compound	space group	system	theory	result
4H-SiC	P6_3mc, hexagonal	phosphorus on the carbon site complexed with magnesium on the silicon site, 4H polytype, charge +1, spin 1, on the quasi-cubic site of C and the quasi-cubic site of Si, about Cs symmetry, nucleus: C with 4 Si at 1.87 to 1.90 Å, 2.85 Å from the atom with the most spin, mean of 2 alike	hybrid DFT (HSE06)	carbon-13 contact hyperfine coupling 5.67 MHz; dipolar part of the ¹³C hyperfine interaction, (A∥ − A_iso)/2 2.77 MHz; spin density integrated over the atom's Voronoi cell 0.049 electrons; site-projected net spin of s character (PAW sphere) 0.003 electrons; spin-up minus spin-down p occupation in the atom's PAW sphere 0.029 electrons
C	Fd-3m	Be on C's site next to Mg on C's site, charge -1, spin 1/2, about Cs symmetry, nucleus: C with 4 C at 1.50 to 1.55 Å, 1.5 Å from the atom with the most spin, mean of 2 alike	PBEsol on HSE06 geometries	carbon-13 contact hyperfine coupling -8.02 MHz; dipolar part of the ¹³C hyperfine interaction, (A∥ − A_iso)/2 1.97 MHz; spin density integrated over the atom's Voronoi cell 0.010 electrons